{"formula": "AlW7", "sg": "Cmmm", "xc": "GFN1-xTB (tight binding)", "lowest optical-branch frequency at the BZ center (negative for an imaginary mode) [cm-1]": -74.03}
{"formula": "HgZnSTe", "sg": "P3m1", "case": "at 6 GPa", "xc": "DFT (PBEsol)", "lowest optical-branch frequency at the BZ center (negative for an imaginary mode) [cm-1]": -39.03}
{"formula": "SrScGeH", "sg": "P-6m2", "xc": "PET-OMat-S+D3(BJ) (machine-learned potential)", "lowest optical-branch frequency at the BZ center (negative for an imaginary mode) [cm-1]": 102.0}
{"formula": "tantalum pentoxide", "sg": "Cmmm", "case": "-1% equibiaxial strain in (001)", "xc": "DFT (PBEsol)", "lowest optical-branch frequency at the BZ center (negative for an imaginary mode) [cm-1]": -37.96, "relative permittivity εr (electronic contribution, averaged over directions)": 5.511, "mean long-wavelength refractive index": 2.348, "experiment": "unstrained Ta2O5 (phase not stated): electronic permittivity = 4.84 (from refractive index squared), refractive index = 2.27 (at 488 nm)"}
{"formula": "Sr2TaSnO6", "sg": "Fm-3m", "xc": "MACE-MPA-0 (machine-learned potential)", "lowest optical-branch frequency at the BZ center (negative for an imaginary mode) [cm-1]": -163.4}
{"formula": "cubic silver oxide", "sg": "Pn-3m", "case": "-1% equibiaxial strain in (001)", "xc": "PET-OMat-S (machine-learned potential)", "lowest optical-branch frequency at the BZ center (negative for an imaginary mode) [cm-1]": 31.82}
{"formula": "In2NAs", "sg": "R3m", "xc": "DFT-LDA", "lowest optical-branch frequency at the BZ center (negative for an imaginary mode) [cm-1]": 48.74}
{"formula": "WMoCo6", "sg": "P-6m2", "xc": "EAM (force field)", "lowest optical-branch frequency at the BZ center (negative for an imaginary mode) [cm-1]": -90.05}
{"formula": "Ti2MnRu", "sg": "P4/mmm", "xc": "SevenNet-l3i5 (machine-learned potential)", "lowest optical-branch frequency at the BZ center (negative for an imaginary mode) [cm-1]": 136.5}
{"formula": "MgCd2SSe2", "sg": "Imm2", "case": "-2.4% equibiaxial strain in (001)", "xc": "DFT (PBE)", "lowest optical-branch frequency at the BZ center (negative for an imaginary mode) [cm-1]": 41.23}
{"formula": "Co2Pt2GeSi3", "sg": "Pm", "xc": "MACE-MPA-0 (machine-learned potential)", "lowest optical-branch frequency at the BZ center (negative for an imaginary mode) [cm-1]": 81.63}
{"formula": "zinc blende gallium phosphide", "sg": "F-43m", "case": "+2.4% equibiaxial strain in (001)", "xc": "PBE+D3", "lowest optical-branch frequency at the BZ center (negative for an imaginary mode) [cm-1]": 347.3}